Task: estimate the PBEsol on HSE06 geometries result for substitutional Ru on the Si site in 4H-SiC (4H polytype, charge +1, spin 1/2, on the hexagonal site of Si, about C1 symmetry, nucleus: C with 3 Si at 1.90 to 1.91 Å and 1 Ru at 1.95 Å, 1.95 Å from the atom with the most spin, mean of 3 alike) (remark: sensitive to the k-mesh).
Answer: carbon-13 contact hyperfine coupling -6.08 MHz, dipolar part of the ¹³C hyperfine interaction, (A∥ − A_iso)/2 3.86 MHz and spin-up minus spin-down electron count in the atom's Voronoi cell 0.034 electrons

Q: What does PBEsol on HSE06 geometries give for the complex formed by a Be substitutional and an Al substitutional in cubic diamond (C) (charge 0, spin 1/2, about Cs symmetry, nucleus: C with 3 C at 1.50 to 1.51 Å and 1 Al at 1.97 Å, with the most spin)?
A: The carbon-13 contact hyperfine coupling is 51.1 MHz, the dipolar part of the ¹³C hyperfine interaction, (A∥ − A_iso)/2 is 32.1 MHz and the spin-up minus spin-down electron count in the atom's Voronoi cell is 0.274 electrons.